Simulation summary

Task: estimate the r²SCAN result for the (010) surface of Ca2Mn2P2N (C2/m) (3.7 Å film).
Answer: theoretical band gap E$_{g}$ 0.00 eV

Task: estimate the SCAN+rVV10 result for In$_{2}$GaAl$_{4}$P$_{7}$ (Cm, No. 8).
Answer: theoretical max. energy gap near E$_{F}$ 1.750 eV and theoretical energy of the lowest unoccupied state relative to the highest occupied state 1.750 eV

Task: estimate the PBEsol+DMFT result for a free-standing 2D crystal of V$_{2}$Se$_{3}$ (C2/m, No. 12) (1 ML).
Answer: largest long-lived d-shell local moment in the paramagnetic state 0.317 μB and largest instantaneous d-shell magnetic moment 1.874 μB

Q: What does HLE17 give for the (010) surface of Mg2CdS3 (Fdd2) (6.0 Å film)?
A: The theoretical smallest direct gap is 3.411 eV.

Task: estimate the r²SCAN result for In replacing Ge (InGe) in Ba$_{3}$GeO$_{5}$ (P$\bar{4}$3m, No. 215) (1/4 substitution).
Answer: theoretical max. energy gap near E$_{F}$ 3.109 eV and theoretical energy of the lowest unoccupied state relative to the highest occupied state 0.000 eV

Task: estimate the RPA@r2SCAN result for ordered Ta$_{0.5}$Nb$_{0.5}$ (R$\bar{3}$m, No. 166).
Answer: heat of formation 0.13 eV atom⁻¹

Q: What does PET-MAD-S 1.6 (machine-learned potential) give for Ta$_{4}$CdC$_{2}$As (Amm2, No. 38)?
A: The volume per atom is 14.9 Å^3/atom.

Task: estimate the HSE result for Rb$_{2}$PbSnGeSe$_{4}$ (Cm, No. 8).
Answer: volume per atom 31.8 Å^3/atom

Task: estimate the HSE result for Cd$_{5}$HgSe$_{6}$ (Cm, No. 8).
Answer: theoretical max. energy gap near E$_{F}$ 1.191 eV and theoretical energy of the lowest unoccupied state relative to the highest occupied state 1.191 eV

Task: estimate the rev-vdW-DF2 result for Ca4BiTe2Br (I4/mmm).
Answer: hole effective mass (harmonic mean over directions) 0.414 m_e

Task: estimate the r²SCAN result for a free-standing 2D crystal of TeSe$_{2}$.
Answer: conduction band minimum below the vacuum level 5.12 eV

Task: estimate the HSE result for Zn replacing Hg (ZnHg) in AgCuHgSiSe$_{4}$ (I$\bar{4}$, No. 82) (1/4 substitution).
Answer: theoretical max. energy gap near E$_{F}$ 1.048 eV and theoretical energy of the lowest unoccupied state relative to the highest occupied state 1.048 eV

Q: What does r2SCAN+rVV10 give for Cl replacing O (ClO) in Sr$_{3}$ScCrO$_{6}$ (R$\bar{3}$c, No. 167) (1/24 substitution) (remark: not the ground state; doubtful: it includes the strain energy of another functional's geometry)?
A: The substitutional energy is 4.22 eV.

Q: What does HSE give for Hf3Ru4Al (R-3m)?
A: The N(E) within ~0.4 eV of E$_{F}$ is 0.313 states/eV per atom.

Task: estimate the GGA-PBEsol result for FeNi6 (I4/mmm).
Answer: elastic tensor component C$_{13}$ 178.8 GPa, elastic tensor component C$_{33}$ 322.9 GPa, elastic tensor component C$_{44}$ 147.5 GPa, maximum spin magnetic moment on a single atom 2.553 μB, Poisson's ratio ν$_{H}$ in the Hill approximation 0.293 and longitudinal wave speed c$_{L}$ in a polycrystal 6.282 km/s

Task: estimate the HSE result for ordered CuIn$_{0.5}$Al$_{0.5}$S$_{1.5}$Te$_{0.5}$ (P1, No. 1).
Answer: lattice constant a 5.628 Å, b lattice parameter 5.622 Å, c 6.853 Å, crystal density 4.637 g/cm^3, avg. NN distance r$_{NN}$ 2.356 Å and mean bond length at the Te site for 4-fold coordination 2.622 Å